Compound; Space group; System; Functional; Remark; Result
α-Al2O3(0001) bearing 15.3 bridging OH per nm² (hydroxylated); -; "reaction O-SiH2(NHtBu)* + H2O → O-SiH2(OH)* + tBuNH2 (co-reactant's ligand exchange; following O-H* + SiH2(NHtBu)2 → O-SiH2(NHtBu)* + tBuNH2; the grafted Si is bonded to one O of the surface), periodic cell with a 1.37 nm² cross section"; transition-state theory on RPBE//r2SCAN+rVV10; r2SCAN+rVV10 missed its lab check on barriers; "common logarithm of the rate coefficient in s⁻¹ for reaction from the adsorbed state at T = 300 °C 1.3; common logarithm of the rate coefficient in s⁻¹ for reaction from the adsorbed state at T = 400 °C 2.8"
amorphous SiO2 with 4.1 OH per nm²; -; "reaction O-H* + O-Ni(iPr-amd)* → (O)2Ni* + HiPr-amd (later ligand exchange; following O-H* + Ni(iPr-amd)2 → O-Ni(iPr-amd)* + HiPr-amd; the grafted Ni is bonded to one O of the surface; iPr-amd = N,N'-diisopropylacetamidinato), 1.45 nm² cell"; RPBE//r2SCAN+rVV10; "not checked against measurements; one patch of a glass that a learned potential made"; ΔEr at the best site identified, products at infinite separation 0.88 eV
GeS2 (amorphous); -; reaction Ge-S + NH3 → Ge-NH2 + H-S of one molecule with one Ge-S bond, scission of a representative 2.22 Å bond, with 4 S around the attacked germanium and 2 Ge subtending 100° at the leaving sulfur; PBE0-D3(BJ) on r2SCAN+rVV10 geometries; "a learned potential made the glass; the highest of 2 saddles"; calculated transition-state band gap at Γ 2.69 eV
sphalerite zinc(II) selenide; -; substitutional nitrogen on the selenium site, charge -1, Td symmetry, atom: the defect's N, with 4 Zn as neighbours; DFT-r2SCAN; -; "on-site force constant along the stiffest axis (all other atoms fixed) 14.1 eV/Å²; on-site IFC (intermediate axis, other atoms fixed) 14.1 eV/Å²; on-site IFC (softest axis, other atoms fixed) 14.1 eV/Å²"
amorphous indium gallium magnesium oxide (In:Ga:Mg = 1:1:1 in atomic ratio) with interstitial hydrogen; -; mean over O sites coordinated by 1 Ga and 3 Mg; DFT-r2SCAN; "a learned potential made the glass; not checked against measurements"; relative energy with respect to the average oxygen site, charge +1 -0.10 eV
protonolysis reaction Ni(CH2CHCH2)2(g) + HI(g) → Ni(CH2CHCH2)I(g) + CH3CHCH2(g); -; -; r2SCAN-D4//ωB97X-D3(BJ); the same calculation in ωB97M-V missed its lab check on activation energies; singlet TS enthalpy relative to isolated reactants (T = 298 K) -19.3 kJ/mol
InGaZnO4 (amorphous, surface OH: 6.9 nm⁻²); -; "band of the O-H stretch of OH bonded to Ga and In (mixed with the O-H stretch of OH bonded to two Zn; one mode per cell) at the reacting site after the step O-H* + O-SiH3* → (O)2SiH2* + H2 (earlier: SiH3(NiPr2) binds at O-H and loses NiPr2 as HNiPr2), lateral cell size 1.2 nm²"; DFT-PBEsol; "not checked against measurements; one small patch, and a learned potential made the glass; the product may have lower forms; rough, from few k-points"; in-plane IR intensity per cell (x + y) 46 km/mol
the aqueous cleavage of the Ge-N bond of GeF3-NH2 (a cluster model of the oxidised surface of a nitride of Ge) by HF2⁻; -; 3 further explicit waters, etchant at 1 mol/L, associative path; B3LYP-D4/C-PCM; "this method missed its lab check; another path, with a much lower barrier, may be taken instead"; free energy rise between the two structures that determine the ωB97M-V barrier (25 °C) 74.5 kJ/mol
gallium(III) arsenide; F-43m; vacant Ga site at the perfect dislocation of pure screw character, Burgers vector 1/2⟨110⟩, line along ⟨110⟩, core structure: glide set, reconstructed with a double period, one defect per 16.0 Å of line; DFT-r2SCAN; not checked against measurements; "(+1/-1) transition level above the bulk valence band maximum for the defect at the dislocation core 0.24 eV; charge transition level ε(+1/-1) in the bulk, relative to the VBM 0.19 eV; charge transition level ε(-1/-2) in the bulk, relative to the VBM 0.30 eV; charge transition level ε(-2/-3) in the bulk, relative to the VBM 0.53 eV"
CH3OH* → CH3* + OH* on the Al/Cu-terminated θ-CuAl2(101) surface; -; -; harmonic transition-state theory on RPBE//rev-vdW-DF2; -; "log10 of the rate constant of the forward reaction in s⁻¹ at 200 °C 0.2; log10 of the rate constant of the forward reaction in s⁻¹ at 300 °C 2.4; log10 of the rate constant of the forward reaction in s⁻¹ at 400 °C 3.9; lg(k_rev/s⁻¹) at 300 °C, site-normalised, unit coverages -10.4; log₁₀ of the surface reaction probability per collision from the gas phase at 300 °C -12.0"
amorphous ternary oxide containing gallium and zinc in a mole ratio of 1 to 1; -; "Zn atom (neighbours O at 1.95, 2.09, 2.14 and 2.46 Å; H at 1.67 Å; nearest metal Zn at 2.88 Å; 1.67 Å from the defect) at an O vacancy holding one H (charge +1; as H on metal; the missing O was bonded to 1 Ga and 2 Zn; nearest metals Zn at 1.7 Å, Zn at 2.0 Å, Ga at 2.9 Å, Ga at 3.0 Å and Ga at 3.4 Å)"; DFT-r2SCAN; "such values missed their lab check; a learned potential made the glass"; "⁶⁷Zn C_Q 15.6 MHz; asymmetry ηQ of the quadrupole coupling tensor 0.81"
(111) surface of platinum with 25% of its fcc hollows occupied by oxygen in a 2×2 superstructure; -; "C atom (in C2H3O; bonded to O and C, and to O of the surface) of reacted acetic acid (split into C2H3O (on O and Pt) and OH (on Pt)), adsorbed at an areal density of 0.94/nm²"; RPBE ΔSCF on r2SCAN+rVV10 geometries; other products may be lower; C 1s binding energy (referenced to the Fermi level, calibrated to one measured line) 286.82 eV
hexagonal La2O3; P-3m1; F on O's site next to a vacancy of O, in its lowest form at each charge; DFT-HSE06; "the spin is unsure; not checked against measurements"; "(−1/−2) charge transition level above the VBM 4.92 eV; dε(-1/-2)/dP, referenced to the VBM 20 meV/GPa; d[EC − ε(-1/-2)]/dP -15 meV/GPa"
4H-SiC(000-1), with one H on each top C atom; -; etch step (*Si)3CH + CF3(g) → (*Si)3C• + CHF3(g) (CF3• taking H), 0.98 nm² cell; r2SCAN+rVV10; "not checked against measurements; on the hexagonally stacked one of this polytype's two terraces"; "reactant adsorption energy (negative if bound) -0.20 eV; relative energy of the separated products (separated reactants = 0) -0.25 eV; reaction energy before product desorption (relative to isolated reactants) -0.54 eV; desorption energy of the gas-phase product 0.29 eV"
h-boron nitride; P63/mmc; complex of a boron-on-nitrogen antisite and a boron-on-nitrogen antisite, experimental lattice parameters, q = -1, S = 1/2, approximately Cs symmetry; r2SCAN on HSE06 geometries; -; "total spin population on the B atoms 0.87 electrons; total spin population on the N atoms 0.13 electrons"
Sc/V co-substituted Pca2₁ ZrO2 (Sc on 9.38% of cation sites, V on 9.38% of cation sites); -; cell relaxed to zero stress, single Zr26Sc3V3O64 SQS, all units switched together via the tetragonal structure; r2SCAN+rVV10; not checked against measurements; "polarisation switching barrier 20.1 meV per formula unit; energy of the switched state relative to the initial state, with the dopant sites unchanged 0.6 meV per formula unit; Ps along c (ΔP/2) 42.8 μC cm⁻²"